Q: What does SevenNet-l3i5 (machine-learned potential) give for Cu6AlGe (Pmm2) (-1% biaxial strain in the (100) plane)?
A: The total energy per atom referenced to zero strain is 1.297 meV/atom and the average in-plane stress (σ_xx + σ_yy)/2 (tensile > 0) is -1.685 GPa.

Q: What does DFT (PBEsol) give for NbTa2N3 (No. 174) (biaxially strained by -1% in the (10-10) plane)?
A: The total energy per atom referenced to zero strain is 4.898 meV/atom and the average in-plane stress (σ_xx + σ_yy)/2 (tensile > 0) is -6.630 GPa.

Task: estimate the SevenNet-0 (machine-learned potential) result for InGa2PBi2 (No. 119) (uniaxially strained by +1% along [100]).
Answer: total energy per atom referenced to zero strain 0.123 meV/atom and uniaxial normal stress (compression negative) 0.132 GPa

Q: What does MACE-MPA-0+D3(BJ) (machine-learned potential) give for Zn2Mg5O7 (No. 12) ((100)-plane biaxial strain: +3%, cell clamped out of plane)?
A: The total energy per atom referenced to zero strain is 19.93 meV/atom and the average in-plane stress (σ_xx + σ_yy)/2 (tensile > 0) is 10.46 GPa.

Task: estimate the rev-vdW-DF2 result for L12 SnPd3 (uniaxially strained by +0.5% along [111]).
Answer: total energy per atom referenced to zero strain 0.241 meV/atom and uniaxial normal stress (compression negative) 0.982 GPa

Q: What does CHGNet 0.3.0 (machine-learned potential) give for MoZrC2 (No. 166) (uniaxially strained by -1.2% along [0001])?
A: The total energy per atom referenced to zero strain is 0.790 meV/atom and the uniaxial normal stress (compression negative) is -1.768 GPa.

Task: estimate the DFT (LDA) result for GeSiS2Se2 (No. 5) (uniaxially strained by +0.5% along [001]).
Answer: total energy per atom referenced to zero strain 0.025 meV/atom and uniaxial normal stress (compression negative) 0.127 GPa

Task: estimate the LAK result for Al3PAsSb (No. 156) (biaxially strained by -4.5% in the (0001) plane).
Answer: total energy per atom referenced to zero strain 53.37 meV/atom and average in-plane stress (σ_xx + σ_yy)/2 (tensile > 0) -8.195 GPa

Q: What does GFN1-xTB (tight binding) give for δ-titanium nitride (biaxially strained by +3% in the (001) plane)?
A: The total energy per atom referenced to zero strain is 19.85 meV/atom and the average in-plane stress (σ_xx + σ_yy)/2 (tensile > 0) is 9.861 GPa.

Task: estimate the DFT (r2SCAN) result for phenacite-type germanium nitride ((0001)-plane biaxial strain: +1.5%, cell clamped out of plane) (remark: doubtful: it includes the strain energy of another functional's geometry).
Answer: total energy per atom referenced to zero strain 1.008 meV/atom

Q: What does rigid-ion Morse (force field) give for Ti2AlCuO6 (No. 146) ((0001)-plane biaxial strain: -2.25%, cell clamped out of plane)?
A: The total energy per atom referenced to zero strain is 16.07 meV/atom and the average in-plane stress (σ_xx + σ_yy)/2 (tensile > 0) is -12.77 GPa.

Task: estimate the PBE+D3(BJ) result for Mo3WS8 (No. 8) (uniaxially strained by +2% along [010]).
Answer: total energy per atom referenced to zero strain 4.354 meV/atom and uniaxial normal stress (compression negative) 4.089 GPa

Q: What does Stillinger-Weber (force field) give for a 2D form of MoSSe (in-plane strain: -1%, biaxial)?
A: The total energy per atom referenced to zero strain is 2.479 meV/atom and the mean in-plane stress (σ_xx + σ_yy)/2 (negative in compression) is -1.351 N/m.

Task: estimate the CHGNet 0.3.0 (machine-learned potential) result for manganese telluride (MnTe) (No. 63) ((001)-plane biaxial strain: +4.5%, cell clamped out of plane) (remark: doubtful).
Answer: total energy per atom referenced to zero strain 32.05 meV/atom and average in-plane stress (σ_xx + σ_yy)/2 (tensile > 0) 4.356 GPa

Q: What does PET-OMAD-S (machine-learned potential) give for TlSe-type GaInSe2 (No. 140) (biaxially strained by -4.5% in the (100) plane)?
A: The total energy per atom referenced to zero strain is 23.90 meV/atom and the average in-plane stress (σ_xx + σ_yy)/2 (tensile > 0) is -3.672 GPa.

Q: What does DFT (PBE) give for plattnerite (lead dioxide) (uniaxially strained by -1% along [001])?
A: The total energy per atom referenced to zero strain is 0.701 meV/atom and the uniaxial normal stress (compression negative) is -1.521 GPa.